First-principles data

1. NbWGeSi₃ (P4mm): r2SCAN meta-GGA second-order elastic constant C33 445.6 GPa, second-order elastic constant C44 199.3 GPa, polycrystalline Poisson's ratio ν (Hill average) 0.171, vL (polycrystal) 7.050 km s⁻¹, polycrystalline shear wave velocity 4.441 km s⁻¹, Debye temperature ΘD from the average sound velocity 598.5 K